First-principles data

NbSi2 contact to α-Ga2O3(0001) / r2SCAN / specific interface energy γi -0.28 J/m²
film of MoSe2(0001) (P63/mmc) on Nd2O2Se(0001) (P-3m1) / r2SCAN+rVV10 with HSE06 band edges (remark: 4f levels left out) / barrier height for holes going from MoSe2 to Nd2O2Se -0.58 eV / barrier height for electrons going from Nd2O2Se to MoSe2 -2.16 eV
InAlAs (In fraction 0.4375)/InAlAs (In fraction 0.5625) interface on a (001) In0.375Ga0.625As substrate / HSE06 with spin–orbit coupling / barrier height for electrons going from In0.4375Al0.5625As to In0.5625Al0.4375As -0.179 eV / barrier height for holes going from In0.4375Al0.5625As to In0.5625Al0.4375As -0.109 eV / computed bandgap of In0.4375Al0.5625As 1.608 eV / computed bandgap of In0.5625Al0.4375As 1.320 eV
Nb3Mn/a-HfO2 interface / r2SCAN (remark: a learned potential made the glass) / workfunction of the detached gate metal 3.789 eV / unrelaxed W_sep 3.170 J/m²
amorphous Sc0.9B0.1O1.5 on 4H-SiC / r2SCAN with hybrid band edges (remark: a learned potential made the glass; this method failed a lab check: barrier for electrons) / ΔEc (barrier for electrons) 0.613 eV
film of ThSe2(100) (Pnma) on InGaAs2(100) (P-4m2) [zincblende (110)] / r2SCAN+rVV10 with HSE06 band edges / barrier height for holes going from ThSe2 to InGaAs2 -0.16 eV / barrier height for electrons going from InGaAs2 to ThSe2 0.33 eV
CdSe(110) (F-43m) with a NiAs(10-10) (P63/mmc) overlayer / r2SCAN+rVV10 with HSE06 band edges (remark: this method failed a lab check: a barrier's change between two metals on one substrate) / n-SBH 0.13 eV / p-SBH 1.26 eV
BaSi contact to Ge(111) / r2SCAN / specific interface energy γi -0.34 J/m²